Computed values

crystal	case	theory	remark	result
amorphous In-Zn-O with In:Zn = 2:1	In atom (bonded to 5 O; 3.16 Å from the defect) at an O vacancy (charge 0; the missing O was bonded to 3 In; nearest metals In at 1.7 Å, In at 2.3 Å, In at 2.5 Å, In at 3.0 Å and In at 3.2 Å)	LAK on r2SCAN geometries	such values missed their lab check, which had only other elements; a learned potential made the glass; the structure isn't a minimum in HSE06	¹¹⁵In NMR quadrupolar coupling parameter C_Q 329 MHz
amorphous In-Ga-Zn oxide (In:Ga:Zn = 4:1:1)	In atom (bonded to 5 O; to 6 O without the defect; 2.85 Å from the defect) at an O vacancy with one H 2.6 Å away (charge -1; as H on metal; the missing O was bonded to 3 In and 1 Zn; the metals nearest to the vacant site are Ga at 1.7 Å, In at 1.7 Å, In at 2.5 Å, In at 2.9 Å and Zn at 3.2 Å)	r2SCAN meta-GGA	such values missed their lab check, which had only other elements; a learned potential made the glass; metals trap two of the electrons, and in HSE06 such forms are almost never as stable as charge +1	¹¹⁵In NMR quadrupolar coupling parameter C_Q 284 MHz; electric field gradient asymmetry parameter 0.87
amorphous In-Zn oxide (In:Zn = 5:1)	In atom (bonded to 5 O; 3.18 Å from the defect) at interstitial H (charge -1; as H on metal; nearest metals In at 1.9 Å, In at 1.9 Å, In at 3.2 Å, In at 3.2 Å and In at 3.5 Å)	HSE06 on r2SCAN geometries	such values missed their lab check, which had only other elements; a learned potential made the glass; usually not the lowest form at this charge; includes a lasting rearrangement of the glass	¹¹⁵In NMR quadrupolar coupling parameter C_Q 203 MHz
amorphous In-Ga-O with In:Ga = 2:1	In atom (bonded to 5 O; 3.02 Å from the defect) at two interstitial H from a split H2 (charge 0; as one H on metal and a hydroxyl; the metals nearest to either H are In at 1.7 Å, Ga at 2.5 Å, In at 2.7 Å, In at 2.8 Å and In at 3.0 Å)	LAK on r2SCAN geometries	such values missed their lab check, which had only other elements; a learned potential made the glass	¹¹⁵In NMR quadrupolar coupling parameter C_Q 306 MHz
amorphous In-Zn-O with In:Zn = 1:2	In atom (bonded to 6 O at 2.08 to 2.31 Å), quenched structure 6, no defects	HSE06 on r2SCAN geometries	such values missed their lab check, which had only other elements; a learned potential made the glass	¹¹⁵In NMR quadrupolar coupling parameter C_Q -209 MHz
amorphous multicomponent oxide with In, Ga and Zn cations in a mole ratio of 3:2:1	In atom (bonded to 6 O at 2.11 to 2.59 Å), quenched structure 6, no defects	r2SCAN meta-GGA	such values missed their lab check, which had only other elements; a learned potential made the glass	¹¹⁵In NMR quadrupolar coupling parameter C_Q 178 MHz; electric field gradient asymmetry parameter 0.63
amorphous multicomponent oxide with In, Ga and Zn cations in a mole ratio of 5:1:6	In atom (bonded to 5 O; 3.51 Å from the defect) at an O vacancy holding one H (charge +1; as H on metal; the missing O was bonded to 3 In; nearest metals In at 2.1 Å, In at 2.3 Å, In at 2.5 Å, Zn at 3.4 Å and In at 3.5 Å)	HSE06 on r2SCAN geometries	such values missed their lab check, which had only other elements; a learned potential made the glass	¹¹⁵In NMR quadrupolar coupling parameter C_Q -151 MHz
amorphous multicomponent oxide with In, Ga and Zn cations in a mole ratio of 3:1:1	In atom (bonded to 6 O; to 5 O without the defect; 2.64 Å from the defect) at interstitial H (charge +1; as a hydroxyl; nearest metals Zn at 2.3 Å, In at 2.6 Å, In at 2.6 Å, In at 2.6 Å and In at 3.0 Å)	LAK on r2SCAN geometries	such values missed their lab check, which had only other elements; a learned potential made the glass; the structure isn't a minimum in HSE06; includes a lasting rearrangement of the glass	¹¹⁵In NMR quadrupolar coupling parameter C_Q -123 MHz
amorphous In2O3	In atom (bonded to 6 O; 2.48 Å from the defect) at an O vacancy holding one H (charge +1; as H on metal; the missing O was bonded to 4 In; nearest metals In at 2.0 Å, In at 2.4 Å, In at 2.5 Å, In at 2.6 Å and In at 3.4 Å)	r2SCAN meta-GGA	such values missed their lab check, which had only other elements; a learned potential made the glass	¹¹⁵In NMR quadrupolar coupling parameter C_Q 322 MHz; electric field gradient asymmetry parameter 0.72
amorphous In-Ga-O with In:Ga = 1:1	In atom (neighbours O at 2.09, 2.12, 2.19 and 2.21 Å; H at 1.86 Å; nearest metal In at 3.33 Å; 1.86 Å from the defect) at an O vacancy holding one H (charge -1; as H on metal; the missing O was bonded to 4 In; nearest metals In at 2.0 Å, In at 2.1 Å, In at 2.3 Å, In at 2.4 Å and In at 3.8 Å)	LAK on r2SCAN geometries	such values missed their lab check, which had only other elements; a learned potential made the glass; it may ionize in a larger cell; metals trap two of the electrons, and in HSE06 such forms are almost never as stable as charge +1	¹¹⁵In NMR quadrupolar coupling parameter C_Q 182 MHz; electric field gradient asymmetry parameter 0.37
amorphous InGaZnO$_{4}$ with a low mass density of 4.75 g cm⁻³	In atom (bonded to 5 O; 3.60 Å from the defect) at an O vacancy with one H 4.1 Å away (charge +1; as H on metal; the missing O was bonded to 2 Ga and 1 Zn; the metals nearest to the vacant site are Zn at 2.0 Å, Ga at 2.5 Å, Ga at 3.3 Å, In at 3.6 Å and In at 3.7 Å)	r2SCAN meta-GGA	such values missed their lab check, which had only other elements; a learned potential made the glass; includes a lasting rearrangement of the glass	¹¹⁵In NMR quadrupolar coupling parameter C_Q 88 MHz; electric field gradient asymmetry parameter 0.61
amorphous In-Ga-O with In:Ga = 3:1	In atom (neighbours O at 2.05, 2.08, 2.12, 2.17 and 2.18 Å; nearest metal In at 3.25 Å; 2.64 Å from the defect) at an O vacancy (charge +2; the missing O was bonded to 4 In; nearest metals In at 2.5 Å, In at 2.6 Å, In at 2.7 Å, In at 2.8 Å and Ga at 2.9 Å)	HSE06 on r2SCAN geometries	such values missed their lab check, which had only other elements; a learned potential made the glass; the sign means little, as η is near 1	¹¹⁵In NMR quadrupolar coupling parameter C_Q -166 MHz; electric field gradient asymmetry parameter 0.98
amorphous multicomponent oxide with In, Ga and Zn cations in a mole ratio of 2:1:3	In atom (bonded to 5 O; 3.99 Å from the defect) at interstitial H (charge +1; as a hydroxyl; nearest metals Zn at 2.3 Å, Zn at 2.5 Å, Zn at 2.5 Å, Zn at 2.6 Å and Ga at 2.8 Å)	HSE06 on r2SCAN geometries	such values missed their lab check, which had only other elements; a learned potential made the glass	¹¹⁵In NMR quadrupolar coupling parameter C_Q 216 MHz
amorphous In-Ga-Zn oxide (In:Ga:Zn = 2:3:1)	In atom (bonded to 5 O; 3.50 Å from the defect) at interstitial H (charge -1; as H on metal; nearest metals Ga at 1.9 Å, In at 1.9 Å, Ga at 3.0 Å, Ga at 3.2 Å and Ga at 3.3 Å)	r2SCAN meta-GGA	such values missed their lab check, which had only other elements; a learned potential made the glass; usually not the lowest form at this charge	¹¹⁵In NMR quadrupolar coupling parameter C_Q -67 MHz; electric field gradient asymmetry parameter 0.61
amorphous In-Ga-Zn oxide (In:Ga:Zn = 2:1:2)	In atom (bonded to 5 O; 3.65 Å from the defect) at an O vacancy (charge +2; the missing O was bonded to 2 In, 1 Ga and 1 Zn; nearest metals Ga at 1.6 Å, Zn at 2.1 Å, In at 2.6 Å, In at 2.8 Å and Zn at 3.4 Å)	r2SCAN meta-GGA	such values missed their lab check, which had only other elements; a learned potential made the glass	¹¹⁵In NMR quadrupolar coupling parameter C_Q -269 MHz; electric field gradient asymmetry parameter 0.68
amorphous multicomponent oxide with In, Ga and Zn cations in a mole ratio of 10:1:1	In atom (bonded to 6 O; to 5 O without the defect; 4.00 Å from the defect) at an O vacancy holding two H (charge 0; as two H on metals; the missing O was bonded to 3 In and 1 Ga; nearest metals Ga at 1.8 Å, In at 2.3 Å, In at 2.4 Å, In at 2.5 Å and In at 3.6 Å)	HSE06 on r2SCAN geometries	such values missed their lab check, which had only other elements; a learned potential made the glass; includes a lasting rearrangement of the glass	¹¹⁵In NMR quadrupolar coupling parameter C_Q 119 MHz
amorphous multicomponent oxide with In, Ga and Zn cations in a mole ratio of 1:4:1	In atom (bonded to 5 O; 2.42 Å from the defect) at interstitial H (charge -1; as a hydroxyl; nearest metals In at 2.4 Å, Ga at 2.5 Å, Ga at 2.7 Å, In at 2.8 Å and In at 2.8 Å)	HSE06 on r2SCAN geometries	such values missed their lab check, which had only other elements; a learned potential made the glass; metals trap two of the electrons, and in HSE06 such forms are almost never as stable as charge +1; includes a lasting rearrangement of the glass	¹¹⁵In NMR quadrupolar coupling parameter C_Q 246 MHz
amorphous In-Ga-O with In:Ga = 1:2	In atom (bonded to 5 O and 1 H; to 5 O without the defect; 2.38 Å from the defect) at interstitial H (charge -1; as H on metal; nearest metals Ga at 1.8 Å, In at 2.1 Å, In at 2.4 Å, In at 3.3 Å and Ga at 3.5 Å)	HSE06 on r2SCAN geometries	such values missed their lab check, which had only other elements; a learned potential made the glass; usually not the lowest form at this charge; includes a lasting rearrangement of the glass	¹¹⁵In NMR quadrupolar coupling parameter C_Q -245 MHz
amorphous multicomponent oxide with In, Ga and Zn cations in a mole ratio of 3:1:2	In atom (bonded to 6 O; 3.60 Å from the defect) at interstitial H (charge -1; as H on metal; nearest metals Zn at 1.7 Å, In at 1.8 Å, In at 2.8 Å, In at 2.8 Å and Ga at 3.4 Å)	LAK on r2SCAN geometries	such values missed their lab check, which had only other elements; a learned potential made the glass; usually not the lowest form at this charge; the sign means little, as η is near 1	¹¹⁵In NMR quadrupolar coupling parameter C_Q -189 MHz